Crystal; Space group; System; Functional; Remark; Electron affinity χ [eV]; experiment
ordered Hf0.8Zr0.2Se1.6Te0.4; -; neutral antisite Zr on the Hf sublattice (ZrHf) (site 2 of 4) in a sheet, 30-site supercell; DFT-LDA; doubtful: the cell may not be fully relaxed; 5.25; -
CaPS3; -; 2D form; HSE06 hybrid DFT; -; 3.76; -
CsClF6; R-3m; (11-20) surface, 11.4 Å film; HSE06 hybrid DFT; -; 4.45; -
YSc2InN4(110) surface; No. 74; 6.9 Å thick layer; GGA-PBEsol; -; 2.63; -
SiGe; P4122; (001) surface, 4.2 Å film, hydrogen-capped; optB86b-vdW; -; 3.07; -
HfSe3; -; S substituting for Se (3-fold site) in a sheet, 1 in 48; HSE06 hybrid DFT; -; 4.54; -
PbSn2Se2Te; P3m1; (11-20) surface, 4.3 Å film; r2SCAN meta-GGA; -; 3.47; -
alpha-osmium tetraphosphide(010) surface; No. 14; 18.7 Å thick layer; GGA-PBEsol; -; 4.92; -
Ga4N2PAs(010) surface; No. 8; 8.8 Å thick layer; GGA-PBEsol; -; 4.53; -
SnO2; Fd-3m; (001) surface, 11.2 Å film; HSE06@PBE; -; 4.89; SnO2 (P42/mnm): electron affinity 4.5 eV
TlNiGaF6(11-20) surface; No. 149; 5.2 Å thick layer; HSE06 hybrid DFT; -; 2.30; -
InBiS; No. 12; 2D form, layer count 3; r2SCAN+D3(BJ); -; 3.86; -
PdN2O6; -; neutral vacant O site (VO) (site 1 of 3) in a sheet, 36-site supercell; GGA-PBEsol; doubtful; 5.27; -
BaCuMnSe3(110) surface; No. 63; 3.8 Å thick layer; r2SCAN+rVV10; -; 4.45; -
Zr2N2O(100) surface; No. 139; 6.0 Å thick layer; HLE16; -; 3.54; -
ZnAlPS; -; (11-20) slab, film thickness ~13 Å, plane indexed on the ordered lattice; GGA-PBEsol; -; 4.15; -
barium zincate (BaZnO2); No. 62; (100) face, 9.0 Å thick layer; r2SCAN meta-GGA; -; 1.44; -
Sr2ScO3Cl; P4/nmm; (100) surface, 10.2 Å film; HSEsol; -; 1.36; -
K2HSBr(010) surface; No. 11; 12.0 Å thick layer; GGA-PBEsol; -; 1.76; -
Ge2Si3; C2/c; (001) surface, 12.4 Å film, hydrogen-capped; HSE06 hybrid DFT; -; 3.32; -
AcHO2(100) surface; No. 11; 13.0 Å thick layer; BEEF-vdW; -; 1.99; -
CoC4N2H4Cl2; No. 65; 2D form, layer count 2; rVV10; doubtful; 4.31; -
Al2B2P3As; P3m1; (11-20) surface, 8.8 Å film; GGA-PBEsol; -; 4.33; -
BaAl2Ti2O8(10-11) surface; No. 147; 12.3 Å thick layer; r2SCAN meta-GGA; -; 1.94; -